Computed values

r²SCAN gives Ti₄CN (No. 14) a shear modulus of elasticity of 128 GPa and a modulus of elasticity in tension of 318 GPa.

r²SCAN+U gives 4H-barium manganite an enthalpy of formation of -2.53 eV atom⁻¹.

r²SCAN gives InAl₂P₃ (indium aluminum phosphide) (No. 44) an enthalpy of formation of -0.62 eV atom⁻¹.

r²SCAN+rVV10 gives the (22-3) facet of BeGeAsP (No. 9) a surface formation energy of 1.21 J m⁻².

HSE predicts that AgInTeS (No. 24) has an enthalpy of formation of -0.46 eV atom⁻¹.

r²SCAN, harmonic gives Sm₂Pd₅Cu₅ intermetallic (No. 65) a r2SCAN frequency of the lowest optical mode at Γ (negative values denote imaginary frequencies) of -47 cm⁻¹, a highest Γ-point phonon frequency without LO-TO splitting (r2SCAN) of 308 cm⁻¹, a lowest cell-doubling phonon frequency (r2SCAN, negative if imaginary) of -46 cm⁻¹, a most negative vibrational frequency with the r2SCAN meta-GGA (0 if all frequencies are real) of -47 cm⁻¹ and a maximum phonon frequency (r2SCAN) of 308 cm⁻¹.

HSE06 with spin-orbit coupling gives GaSn₂Bi intermetallic (No. 122) a computed energy band gap of 0.00 eV.

r²SCAN gives Sr₄ZrRu₃O₁₂ (strontium zirconium ruthenium oxide) (No. 12) a computed energy band gap of 0.35 eV.

BEEF-vdW predicts that cubic strontium ferrate(IV) has an average surface energy of the equilibrium crystal shape of 0.824 J m⁻², a flatness of the Wulff construction of 1, an equilibrium crystal shape (ECS) elongation of 1, an equilibrium crystal shape (ECS) sphericity Ψ of 0.96 and a formation energy of a 5 nm nanoparticle of -1.960 eV atom⁻¹.

r²SCAN predicts that Cu₄₈Sn₁₅As (copper tin arsenide) (No. 42) (nonmagnetic calculation) has an enthalpy of formation of 0.03 eV atom⁻¹.

r²SCAN+rVV10 gives the neutral Ge vacancy in germanium ditelluride (GeTe₂) (No. 122) (Ge-rich) a defect formation enthalpy ΔH_f of 1.12 eV.

r²SCAN gives the (010) facet of InAl₂N₃ (indium aluminum nitride) (No. 36) an ionization potential of 5.54 eV.

r²SCAN+rVV10 gives the (012) surface of Th2PdSi3 (Fmmm) a surface formation energy of 1.54 J m⁻².

When Mg2SiO4 (Fd-3m) is measured, the density is 3.559 g/cm³ (ringwoodite (γ), single crystal). r²SCAN gives ringwoodite (magnesium orthosilicate) a calculated density of 3.57 g cm⁻³, a decomposition energy (negative if stable) of 55 meV/atom and a cohesive energy (E_coh) of 5.80 eV atom⁻¹.

r²SCAN0 predicts that Ca₂₃MnHf₄O₃₂ (calcium manganese hafnium oxide) (No. 65) has a computed energy band gap of 5.94 eV.

r²SCAN gives Y₃RuCu₂ intermetallic (No. 123) an average energy of a set of vacancies of 1.21 eV.

GGA-PBEsol gives the (10-14) facet of Hf₂Nb₂C₃ (hafnium niobium carbide) (No. 166) a work function Φ of 3.42 eV.

Experimentally, Ba2ZnS3 (Pnma) has a density of 4.5 g/cm³ (orthorhombic, experimental). r²SCAN gives Ba₂ZnS₃ (barium zinc sulfide) (No. 62) a calculated density of 4.49 g cm⁻³, a decomposition energy (negative if stable) of -15 meV/atom and a cohesive energy (E_coh) of 4.35 eV atom⁻¹.

r²SCAN predicts that the (211) facet of Ti₂TaPt₅ intermetallic (No. 72) has a work function Φ of 4.59 eV.

derived from HSE06, and from the study of doping limits (r²SCAN+rVV10, against HSE06's band edges) predicts that YInSe₃ (yttrium indium selenide) (No. 160) has a width of the Fermi-level window between the doping limits of 1.53 eV.

r²SCAN gives Y₁₂Ni₆Bi intermetallic (No. 204) an enthalpy of formation of -0.39 eV atom⁻¹.

r²SCAN predicts that γ-Au₅Zn₈ has an enthalpy of formation of -0.18 eV atom⁻¹.

r²SCAN predicts that magnesium metastannate (MgSnO₃) (No. 155) has an average volume per atom of 11.2 Å^3/atom.

r²SCAN+rVV10 gives PbZnF₆ (lead zinc fluoride) (No. 148) a shear modulus of elasticity of 25 GPa and a modulus of elasticity in tension of 61 GPa.

r²SCAN gives Cu15Si4-type Li₁₅Ge₄ a shear modulus of elasticity of 20 GPa and a modulus of elasticity in tension of 50 GPa.

HSE predicts that calcium sulfosilicate (Ca₅Si₂O₈(SO₄)) (No. 62) has a computed E_g (direct) of 6.22 eV.

r²SCAN gives Gd8Lu7VO24 (P-1) an enthalpy of formation of -3.67 eV atom⁻¹.

r²SCAN+rVV10 predicts that SrAg₈Ga₄ intermetallic (No. 139) has an average volume per atom of 17.9 Å^3/atom.

r²SCAN gives the (0001) facet of Zr₄Re₃ intermetallic (No. 191) a DFT-r2SCAN adsorption energy of atomic hydrogen of -0.93 eV.

r²SCAN+rVV10 gives the (001) facet of Hf₂NbIn intermetallic (No. 123) a surface formation energy of 1.76 J m⁻².

HSE predicts that Ba₂₄W₆TcSbO₄₈ (No. 225) (nonmagnetic calculation) has a computed energy band gap of 2.82 eV.

r²SCAN+rVV10 gives ZnSnSbP (Cc) a calculated density of 5.30 g cm⁻³, a decomposition energy (negative if stable) of 24 meV/atom and a cohesive energy (E_coh) of 3.01 eV atom⁻¹.